DFT results

In6GaAlN8 in Pm, at 12 GPa by GGA-PBE (remark: doubtful: the gap is so narrow that the bands may be inverted) → orientationally averaged effective hole mass (harmonic average) 0.129 m₀
YAl3N4 in P-43m by rVV10 → orientationally averaged effective hole mass (harmonic average) 1.562 m₀
thallous iodide in F-43m by GGA-PBE → orientationally averaged effective hole mass (harmonic average) 1.242 m₀
Li2TaNbO6 in R3, -2.4% uniaxial strain along [11-20] by GGA-PBEsol → orientationally averaged effective hole mass (harmonic average) 1.862 m₀, energy difference ΔE with respect to the unstrained lattice 3.847 meV atom⁻¹, uniaxial normal stress (compression negative) -4.547 GPa
half-Heusler TiPtGe, under biaxial strain of -0.8% in the (001) plane by GGA-PBE → orientationally averaged effective hole mass (harmonic average) 0.646 m₀, energy difference ΔE with respect to the unstrained lattice 1.284 meV atom⁻¹, mean in-plane stress σ∥ (positive = tensile) -1.432 GPa
Cs2Ge2Cl3Br3 in Cm, +2.4% biaxial strain in the (001) plane, other dimensions held by GGA-PBEsol → orientationally averaged effective hole mass (harmonic average) 0.060 m₀
wurtzite AlP in P63mc by WC → orientationally averaged effective hole mass (harmonic average) 0.444 m₀
ordered Hf0.5Zr0.5O2 in Pc, under biaxial strain of +1% in the (100) plane by DFT-LDA → orientationally averaged effective hole mass (harmonic average) 3.040 m₀, energy difference ΔE with respect to the unstrained lattice 2.630 meV atom⁻¹, mean in-plane stress σ∥ (positive = tensile) 4.029 GPa
tin tetrafluoride in I4/mmm, under biaxial strain of -0.8% in the (001) plane by SCAN → orientationally averaged effective hole mass (harmonic average) 3.006 m₀
K2TeOF4 in Cmcm by GGA-PBEsol (remark: doubtful) → orientationally averaged effective hole mass (harmonic average) 5.773 m₀
ZrSiN2O in Cc by GGA-PBE (remark: doubtful) → orientationally averaged effective hole mass (harmonic average) 2.001 m₀
glaserite-type K3NaSe2O8, ε_[1-100] = +1.5%, uniaxial by GGA-PBEsol (remark: doubtful) → orientationally averaged effective hole mass (harmonic average) 6.055 m₀
ordered GaSe0.75S0.25 in P3m1, +2% (0001) biaxial strain, out-of-plane dimension fixed by PBE+D3(BJ) → orientationally averaged effective hole mass (harmonic average) 0.225 m₀, energy difference ΔE with respect to the unstrained lattice 6.369 meV atom⁻¹, mean in-plane stress σ∥ (positive = tensile) 2.248 GPa
diarsenic pentoxide in Fdd2 by DFT-LDA (remark: doubtful) → orientationally averaged effective hole mass (harmonic average) 2.222 m₀
Sn2HfTiO6 in Amm2, ε_[001] = +2.4%, uniaxial by LAK → orientationally averaged effective hole mass (harmonic average) 0.539 m₀
Ca2BiVO6 in I4/m by GGA-PBE → orientationally averaged effective hole mass (harmonic average) 0.317 m₀